Compound  Space group  Case  Method  Remark  Result
hexagonal Ba-Pt compound BaPt5  P6/mmm, #191  r2SCAN structure  DFT-PBEsol  -  (ρ₀λ)_a, constant mean free path 16.5 ×10⁻¹⁶ Ω m²; ρ₀λ product along c (constant mean free path approximation) 10.6 ×10⁻¹⁶ Ω m²; resistivity scaling figure of merit ρλ (constant-λ approximation, from orientation-averaged σ) 13.9 ×10⁻¹⁶ Ω m²
dehydrated a-SiO2 surface carrying free OH groups (1.4 per nm²) alongside strained, exposed Si atoms  -  O atom (in C3H6O; bonded to C, and to Si of the surface) of reacted acetone (inserted into a surface Si-O bond), coverage 0.69 per nm²  r2SCAN ΔSCF on r2SCAN+rVV10 geometries  its lab check passed, but had no case like this; one small patch, and a learned potential made the glass; the surface is metastable, as it has a lower form; other products may be lower  O 1s XPS peak position on a binding-energy scale zeroed at the adsorbate-free surface's vacuum level and calibrated with one measured line 537.93 eV; ΔEB(O 1s) relative to the substrate line -0.24 eV; O 1s CLS in the initial-state approximation, relative to the substrate peak 0.04 eV; O 1s core-level shift from the substrate line (final-state part only) -0.28 eV
the Lu adatom on Al/Lu-terminated C15 Al2Lu(110)  -  ideal cut, lowest-energy termination  DFT-r2SCAN  this method missed its lab check on pure metals' adatoms; its lowest form is Lu on Al's site plus Al adatom; a lower path may exist; uses lower magnetic states in which it wasn't relaxed; a lower electronic state may exist; this ideal face wouldn't be stable in equilibrium  migration barrier perpendicular to [-110] 2.21 eV; sum of formation and migration energies for diffusion across [-110], stoichiometric composition at 300 °C 2.68 eV; migration barrier across [-110] relative to the lowest metastable state on the path 1.89 eV
IrCp adsorbed on Ir(211)  -  -  rev-vdW-DF2  -  net QTAIM charge on the adsorbate -0.04 e; adsorption-induced work function change at a coverage of one adsorbate per 1.09 nm² -0.99 eV; highest unscaled harmonic adsorbate frequency ω_max 3104 cm^-1
(0001) surface of rhenium carrying 3.8 Br per nm² on the terrace  -  etch step *ReBr + *Br → ReBr2(g) (the Re is an adatom, and takes Br from the terrace), 1.05 nm² cell  r2SCAN+rVV10  -  zero-point-energy contribution to the activation barrier -0.01 eV
Zr_Mo in free-standing monolayer 2H-MoTe2  -  -  r2SCAN+rVV10  such values missed their lab check  trap level Et − Ev (-2/-1) 1.09 eV; trap depth Ec − Et (-2/-1) 0.08 eV; Fermi-level position of the -1/-2 charge-state transition, with the vacuum level as zero -3.98 eV
diamond cubic silicon  -  interstitial platinum atom (Pt_{i}), charge +1, spin 1/2, about C2h symmetry, nucleus: Si with 4 Si at 2.36 to 2.37 Å, 5.96 Å from the atom with the most spin, mean of 4 alike  DFT-HSE06  probably depends on the cell's size; the isotropic part lacks core polarization  isotropic part of the ²⁹Si hyperfine tensor -2.48 MHz; axial component b of the ²⁹Si hyperfine tensor (A∥ = a + 2b) -2.11 MHz
zinc-blende InP  F-43m  vacancy of In, charge -1, spin 1, about C2v symmetry, nucleus: In with 4 P at 2.53 to 2.59 Å, 4.86 Å from the atom with the most spin, mean of 4 alike  r2SCAN on HSE06 geometries  a lower, rearranged state exists; the ground state is unsure; the isotropic part lacks core polarization; in a test radical the isotropic part was over 25% off the all-electron value  isotropic hyperfine coupling constant a_iso for ¹¹⁵In 13.2 MHz; ¹¹⁵In anisotropic HF coupling A_aniso (A∥ = A_iso + 2A_aniso) 2.22 MHz
amorphous 2:1:2 indium-gallium-zinc oxide  -  O atom (neighbours Ga at 1.95 Å (which has 4 O), Zn at 2.08 Å (4 O), In at 2.12 Å (6 O), In at 2.27 Å (6 O); 2.77 Å from the defect) at an O vacancy holding two H (charge 0; as two H on metals; the missing O was bonded to 2 In, 1 Ga and 1 Zn; nearest metals Zn at 1.9 Å, In at 2.2 Å, Ga at 2.3 Å, In at 2.6 Å and Zn at 3.1 Å)  DFT-r2SCAN  such values missed their lab check; a learned potential made the glass; includes a lasting rearrangement of the glass; the sign means little, as η is near 1  C_Q (e²qQ/h) of ¹⁷O -2.93 MHz; quadrupolar asymmetry 0.92
amorphous HfO2 with 6.7 OH/nm²  -  reaction MoCl5 → MoCl4* + Cl* at a full inhibitor layer of 3-hexyne (bound by hexyne + H* → C6H11*; 2.5 per nm²), 1.19 nm² cell  optB88-vdW//r2SCAN+rVV10  not checked against measurements; an unconfirmed saddle; includes a rearrangement of the surface; one patch of a glass that a learned potential made; the adsorbed precursor is ionized, so this holds only at about one per cell  activation energy from the adsorbed state 1.00 eV
gas-phase reaction Ir(acac)3 → Ir(acac)2(CH3) + CH3C(O)CHCO  -  acac: acetylacetonate  transition-state theory on ωB97M-V//PBE0-D3(BJ) with Lindemann falloff  this method missed its lab check on main-group rates; a bond opens before this saddle, over an unknown barrier  log k upper limit (base 10, k in s⁻¹) at 300 °C and 100 Pa N2 -19.8
Ru(0001), with a quarter layer of O in hcp hollows (2×2)  -  F atom (bonded to Ta; one of 4 alike) of intact adsorbed TaF5, coverage 0.99 per nm²  r2SCAN+rVV10  -  F–Ta bond length 1.89 angstrom; vertical position with respect to the top non-H surface atom prior to adsorption 1.8 angstrom
[SnF2(OH)2]2− in water  -  seesaw, singlet  B3LYP-D4/C-PCM with no outer waters  -  O–H bond length of the H with the most positive partial charge 0.970 angstrom; zero-point vibrational energy 68.8 kJ mol⁻¹; number of atoms coordinated to Sn 4
Si(110)/SiO2 system  -  Si dangling bond (backed by three Si, a centre of the Pb family) near the interface, 0.9 Å into the Si from interface 1, total charge 0, reaction: Si• + NH3 → Si-NH2 + H  DFT-HSE06  one path at one site in one model; the released atom ends up bonded, not free; an end point may not be fully relaxed; more than one step, with one saddle converged; not checked against measurements  transition-state energy relative to the isolated neutral dangling bond and gas-phase NH3 1.24 eV
formation of Mo(NH3)* and O* from MoO(NH3)* on the Mo/N-terminated β-Mo2N(001) slab  -  -  harmonic transition-state theory on rev-vdW-DF2  this method missed its lab check on barriers  log10 of the forward rate constant in s⁻¹ at 200 °C 0.7; log10 of the forward rate constant in s⁻¹ at 300 °C 3.0; log10 of the forward rate constant in s⁻¹ at 400 °C 4.5; lg(k_rev/s⁻¹) at 300 °C, site-normalised, unit coverages 8.8
Ni/Cu(100) (single adatom)  -  -  RPBE  the same calculation in r2SCAN+rVV10 missed its lab check on metal adatoms  Eb of the adatom relative to the free atom (negative = bound) -2.958 eV
zinc-blende Si0.5Ge0.5  -  platinum-for-silicon substitution (PtSi), an ordered alloy, net spin 1 μB at charge +1 and 2 μB at charge 0  DFT-r2SCAN  the same atoms are lower as another defect; the spin is unsure; such values missed their lab check  ΔE_rel at q = +1, initial geometry q = 0 0.04 eV; Huang–Rhys factor in charge state +1, starting from the geometry of charge state 0 3.5; effective mode energy in charge state +1, one-dimensional +1/0 configuration coordinate 13 meV; ΔE_rel at q = 0, initial geometry q = +1 0.05 eV; Huang–Rhys factor in charge state 0, starting from the geometry of charge state +1 3.8; effective mode energy in charge state 0, one-dimensional +1/0 configuration coordinate 14 meV
gaseous Hf(NMe2)(OH)2  -  name: (dimethylamido)dihydroxohafnium  PBE0-D3(BJ)//ωB97X-D3(BJ)  not checked against measurements  vertical IE 6.18 eV; adiabatic ionization energy 5.97 eV; VEA 0.17 eV; adiabatic electron affinity (EA_a) 0.32 eV; vertical detachment energy (VDE) of the anion 0.74 eV
amorphous Ga2O3  -  O atom (bonded to 3 Ga at 1.79 to 1.90 Å), defect-free, quenched sample 1  HSE06 on r2SCAN geometries  such values missed their lab check; a learned potential made the glass  C_Q (e²qQ/h) of ¹⁷O 5.54 MHz
a-Si2N2O  -  one Ne atom, at one cell's lowest site, centred 3.19 Å from the nearest atom of the undisturbed glass, closest contact Ne to O 3.19 Å  r2SCAN+rVV10  not checked against measurements; a learned potential made the glass  E_sol (vs. free gas, < 0 if bound) -0.19 eV; zero-point correction to the dissolution energy 0.01 eV
gas-phase dissociative electron attachment e⁻ + GeH2(PMe3) → GeH(PMe3)⁻ + H  -  -  CCSD(T)//ωB97X-D3(BJ)  not checked against measurements  minimum energy thermochemically required for the reaction at 0 K 2.50 eV
amorphous HfSiO4  -  reaction Hf-O + H2 → Hf-H + H-O of one molecule with one Hf-O bond, at one 2.1 Å bond picked for a low transition state, with the attacked Hf bonded to 5 O, and the leaving O to 3 Hf at angles of 97° and 108° to the bond  r2SCAN+rVV10  a learned potential made the glass  calculated HOMO–LUMO gap at Γ of the initial molecule-free cell 4.79 eV; calculated reactant-state energy gap of the cell at the Gamma point (molecule alongside) 4.81 eV
gas-phase reaction SnCl3(OtBu) → SnCl2(OtBu) + Cl  -  -  ωB97M(2)//PBE0-D3(BJ)  -  bond dissociation enthalpy, ΔH_298 357.2 kJ mol⁻¹
clean Si(001)-2×1, strained by −3.0% in its plane, with its top layer of Sb  -  reaction 2 Sb (top layer) → Sb2(g) + a dimer vacancy (desorption of a group V dimer) at the two atoms of one dimer (bare Sb and bare Sb), 2.22 nm² cell  rev-vdW-DF2//r2SCAN+rVV10  not checked against measurements; for the first to leave a perfect terrace  reaction energy ΔEr to the isolated products 3.07 eV; energy of reaction to the adsorbed products (desorption not included) 2.24 eV; desorption energy of the gaseous product 0.83 eV